DFT results

1. Fe5Ni5Si6 in Amm2: DFT-PBEsol shear modulus 84 GPa, modulus of elasticity 220 GPa
2. elemental manganese in P4_132, #213: DFT (r2SCAN) shear modulus 71 GPa, modulus of elasticity 158 GPa [measured: Mn (complex cubic, I-43m): shear modulus = 82.6 GPa (polycrystal); Mn (cubic): Young's modulus = 198 GPa]
3. Ru3O8 in P2_1/c, #14: DFT (r2SCAN) shear modulus 98 GPa, modulus of elasticity 238 GPa
4. Co3Ni4 in I4/mmm, #139: DFT (r2SCAN) shear modulus 103 GPa, modulus of elasticity 269 GPa
5. Cu2FeSc3O7 in R3m, #160: r²SCAN+U shear modulus 52 GPa, modulus of elasticity 142 GPa
6. V8Mn5Al3 in R3m, #160: DFT (r2SCAN) shear modulus 68 GPa, modulus of elasticity 165 GPa
7. Na2SnOsO6 in P2_1/c, #14: DFT (r2SCAN) shear modulus 85 GPa, modulus of elasticity 213 GPa
8. La4MgTi3O12 in P-1: r²SCAN+U shear modulus 79 GPa, modulus of elasticity 204 GPa
9. Ni2Pd2Pt in R-3m, #166: DFT (r2SCAN) shear modulus 83 GPa, modulus of elasticity 218 GPa
10. (KrF2)(ClF5) in P2_12_12_1, #19: r²SCAN+rVV10 shear modulus 4 GPa, modulus of elasticity 11 GPa
11. K2Co(SeO4)2·2H2O in P-1, #2: r²SCAN+U shear modulus 18 GPa, modulus of elasticity 45 GPa
12. ThFe2GeC in P4mm, #99: DFT (r2SCAN) shear modulus 44 GPa, modulus of elasticity 117 GPa
13. V3Mn2C4 in P-3m1, #164: DFT (r2SCAN) shear modulus 157 GPa, modulus of elasticity 389 GPa
14. Zn2GaSbN4 in I-4, #82: DFT (r2SCAN) shear modulus 81 GPa, modulus of elasticity 208 GPa
15. SiB2O5 in C222_1, #20, no spin: r²SCAN+rVV10 shear modulus 18.7 GPa, modulus of elasticity 45.3 GPa
16. Mg3Co9Si16O39(CN)F9 in P1, #1: r²SCAN+U+rVV10 shear modulus 21 GPa, modulus of elasticity 53 GPa
17. Ti3Se in Pm-3n, #223: DFT (r2SCAN) shear modulus 35 GPa, modulus of elasticity 96 GPa
18. HfRuPo in F-43m, #216: DFT (r2SCAN) shear modulus 50 GPa, modulus of elasticity 134 GPa
19. MnPdSi in Pnma, #62: DFT (r2SCAN) shear modulus 57 GPa, modulus of elasticity 151 GPa
20. HfFeSi2 in Immm, #71: DFT (r2SCAN) shear modulus 114 GPa, modulus of elasticity 273 GPa
21. Zr2Ir3Pt3 in P63/mmc: DFT (r2SCAN) shear modulus 136 GPa, modulus of elasticity 349 GPa
22. ZrTaCo2 in Cmcm, #63: DFT-PBEsol shear modulus 46 GPa, modulus of elasticity 128 GPa
23. CoNi3Si8 in Pm-3m, #221: DFT (r2SCAN) shear modulus 86 GPa, modulus of elasticity 221 GPa
24. Ac2O2Se in Pnma, #62: r²SCAN+rVV10 shear modulus 37 GPa, modulus of elasticity 98 GPa
25. CdIn2GeAs4 in P-42m, #111: r²SCAN+rVV10 shear modulus 28 GPa, modulus of elasticity 72 GPa
26. zinc orthosilicate in Fd-3m, #227: DFT (r2SCAN) shear modulus 83 GPa, modulus of elasticity 221 GPa
27. CrCo7Ga16 in P4/mmm: DFT (r2SCAN) shear modulus 63 GPa, modulus of elasticity 160 GPa
28. rock-salt ThC in Fm-3m: DFT-PBEsol shear modulus 75 GPa, modulus of elasticity 191 GPa
29. VCrMn4Ge2C2 in Amm2, #38: DFT (r2SCAN) shear modulus 83 GPa, modulus of elasticity 210 GPa
30. Na2GaMoO4 in R-3m: r²SCAN+U shear modulus 66 GPa, modulus of elasticity 168 GPa
31. nickel(II) aluminate in P4_122, #91: DFT-PBEsol shear modulus 103 GPa, modulus of elasticity 267 GPa
32. MnFeAl in P63/mmc: DFT (r2SCAN) shear modulus 89 GPa, modulus of elasticity 219 GPa